Calculated properties

Calculations on a neutral In-site vacancy (VIn) (next to 4 P) in In6P4SbAs [C222, no. 21] (24-atom cell) with r²SCAN yield a mean outward shift of the defect site's first shell of neighbours of -0.078 Å and a largest shift of a host atom of 0.119 Å.
With PBEsol, we obtain for a neutral O-site vacancy (VO) (site 4 of 4) in MgZn5O6 [R3, no. 146] (24-atom cell) a mean outward shift of the defect site's first shell of neighbours of -0.204 Å and a largest shift of a host atom of 0.268 Å.
Calculations on a neutral Si-on-C antisite defect (SiC) in 2H-silicon carbide (under +1.5% of biaxial strain in the (0001) plane, 36-atom cell) with PBE yield a mean outward shift of the defect site's first shell of neighbours of 0.251 Å and a largest shift of a host atom of 0.263 Å.
With PBE, we obtain for a neutral In-on-Al antisite defect (InAl) (site 1 of 2) in InGaAl2O6 [R3, no. 146] (40-atom cell) a mean outward shift of the defect site's first shell of neighbours of 0.171 Å and a largest shift of a host atom of 0.232 Å.
Calculations on a neutral Pb-site vacancy (VPb) in SnPb2Si3Ge6 [P31m, no. 157] (36-atom cell) with r²SCAN yield a mean outward shift of the defect site's first shell of neighbours of -0.601 Å and a largest shift of a host atom of 0.732 Å.
Calculations on a neutral Se-on-Te antisite defect (SeTe) (site 1 of 2) in Ge7SeTe6 [R3, no. 146] (28-atom cell) with r²SCAN yield a mean outward shift of the defect site's first shell of neighbours of -0.061 Å and a largest shift of a host atom of 0.128 Å.
With PBE+D3(BJ), we obtain for a neutral Te-on-Se antisite defect (TeSe) (next to 1 Bi and 2 Sb) in Bi2Sb2Se3Te3 [P1, no. 1] (30-atom cell) a mean outward shift of the defect site's first shell of neighbours of 0.070 Å and a largest shift of a host atom of 0.085 Å.
Calculations on a neutral Re-on-Mo antisite defect (ReMo) (site 1 of 2) in WMo2ReS8 [Pmm2, no. 25] (24-atom cell) with PBE+D3(BJ) yield a mean outward shift of the defect site's first shell of neighbours of -0.008 Å and a largest shift of a host atom of 0.084 Å.
With PBEsol, we obtain for a neutral N-site vacancy (VN) (next to 3 Si) in Ge3Si3N8 [P-6, no. 174] (28-atom cell) a mean outward shift of the defect site's first shell of neighbours of -0.086 Å and a largest shift of a host atom of 0.090 Å.
With rVV10, we obtain for a neutral Fe-site vacancy (VFe) in 1T-iron(II) iodide (27-atom cell) a mean outward shift of the defect site's first shell of neighbours of 0.042 Å and a largest shift of a host atom of 0.186 Å.
Calculations on a neutral La-site vacancy (VLa) in La2BiO2 [I4/mmm, no. 139] (25-atom cell) with r²SCAN yield a mean outward shift of the defect site's first shell of neighbours of 0.179 Å and a largest shift of a host atom of 0.456 Å.
With PBEsol, we obtain for a neutral Cu-site vacancy (VCu) (next to 2 As, 8 Cu and 2 Sb) in Cu4SbAs [P4mm, no. 99] (24-atom cell) a mean outward shift of the defect site's first shell of neighbours of -0.079 Å and a largest shift of a host atom of 0.627 Å.
Calculations on a neutral Si-site vacancy (VSi) (site 3 of 4) in GeSi4C5 [R3m, no. 160] (40-atom cell) with PBE yield a mean outward shift of the defect site's first shell of neighbours of 0.255 Å and a largest shift of a host atom of 0.323 Å.
With PBEsol, we obtain for a neutral Ag-site vacancy (VAg) (next to 9 Ag and 3 Au) in AuAg3 [P-6m2, no. 187] (36-atom cell) a mean outward shift of the defect site's first shell of neighbours of -0.031 Å and a largest shift of a host atom of 0.041 Å.
With r²SCAN, we obtain for a neutral N-site vacancy (VN) (site 1 of 6) in InAl2N3 [P3m1, no. 156] (36-atom cell) a mean outward shift of the defect site's first shell of neighbours of 0.023 Å and a largest shift of a host atom of 0.549 Å.
With PBEsol, we obtain for a neutral Sc-on-Ta antisite defect (ScTa) in ScTaInC [P63mc, no. 186] (under +0.8% of biaxial strain in the (0001) plane, 32-atom cell) a mean outward shift of the defect site's first shell of neighbours of 0.055 Å and a largest shift of a host atom of 0.067 Å.
With r²SCAN, we obtain for a neutral O-site vacancy (VO) in potassium tantalate (KTaO3) [Pm-3m, no. 221] (35-atom cell) a mean outward shift of the defect site's first shell of neighbours of 0.127 Å and a largest shift of a host atom of 0.127 Å.
Calculations on a neutral Pb-site vacancy (VPb) in Li4PbSe2I2 [P4/mmm, no. 123] (36-atom cell) with PBEsol yield a mean outward shift of the defect site's first shell of neighbours of 0.046 Å and a largest shift of a host atom of 0.088 Å.
Calculations on a neutral C-site vacancy (VC) in Ca2Si3C [R32, no. 155] (24-atom cell) with PBE yield a mean outward shift of the defect site's first shell of neighbours of 0.255 Å and a largest shift of a host atom of 0.593 Å.
With PBEsol, we obtain for a neutral Zn-on-Be antisite defect (ZnBe) in BeZn3S3Se [R3m, no. 160] (32-atom cell) a mean outward shift of the defect site's first shell of neighbours of 0.134 Å and a largest shift of a host atom of 0.158 Å.
Calculations on a neutral Al-site vacancy (VAl) in aluminum nitride (AlN) (36-atom cell) with PBE yield a mean outward shift of the defect site's first shell of neighbours of 0.201 Å and a largest shift of a host atom of 0.222 Å.
Calculations on a neutral O-site vacancy (VO) in calcite-type gallium borate (40-atom cell) with PBEsol yield a mean outward shift of the defect site's first shell of neighbours of -0.107 Å and a largest shift of a host atom of 0.424 Å.
Calculations on a neutral Li vacancy (next to 1 As, 4 Li and 3 Sb) in Li6SbAs [R-3m] (32-atom cell) with PBEsol yield a mean outward shift of the defect site's first shell of neighbours of -0.349 Å and a largest shift of a host atom of 0.829 Å.
Calculations on a neutral Mo-site vacancy (VMo) in WMoGe2Si2 [P4mm, no. 99] (24-atom cell) with r²SCAN yield a mean outward shift of the defect site's first shell of neighbours of -0.029 Å and a largest shift of a host atom of 0.065 Å.
Calculations on a neutral Si-on-Ge antisite defect (SiGe) in GeSi2 [C2/m, no. 12] (36-atom cell) with PBE yield a mean outward shift of the defect site's first shell of neighbours of -0.041 Å and a largest shift of a host atom of 0.044 Å.
With r²SCAN, we obtain for a neutral Te-on-Se antisite defect (TeSe) (site 1 of 2) in CsRbTeSe4 [Cm, no. 8] (28-atom cell) a mean outward shift of the defect site's first shell of neighbours of 0.062 Å and a largest shift of a host atom of 0.137 Å.
Calculations on a neutral N vacancy (next to 3 Ge and 1 Si) in Ge5SiN8 [F-43m] (28-atom cell) with PBEsol yield a mean outward shift of the defect site's first shell of neighbours of 0.018 Å and a largest shift of a host atom of 0.070 Å.
With r²SCAN, we obtain for a neutral Ti-site vacancy (VTi) (site 2 of 7) in HfTi7Si8 [Pm, no. 6] (32-atom cell) a mean outward shift of the defect site's first shell of neighbours of -0.061 Å and a largest shift of a host atom of 0.121 Å.
With PBE+D3(BJ), we obtain for a neutral W-site vacancy (VW) (next to 6 Se) in W2SSe3 [P3m1, no. 156] (24-atom cell) a mean outward shift of the defect site's first shell of neighbours of -0.057 Å and a largest shift of a host atom of 0.063 Å.
Calculations on a neutral N-site vacancy (VN) in WC-type niobium nitride (54-atom cell) with PBE yield a mean outward shift of the defect site's first shell of neighbours of 0.015 Å and a largest shift of a host atom of 0.018 Å.
With PBE, we obtain for the neutral vacancy (VZr) in alpha-zirconium [P63/mmc, no. 194] (36-atom cell) a mean outward shift of the defect site's first shell of neighbours of -0.019 Å and a largest shift of a host atom of 0.040 Å.
Calculations on a neutral O-site vacancy (VO) (next to 1 Al and 1 Nb) in Pb2AlNbO6 [P4/mmm, no. 123] (30-atom cell) with PBEsol yield a mean outward shift of the defect site's first shell of neighbours of 0.089 Å and a largest shift of a host atom of 0.125 Å.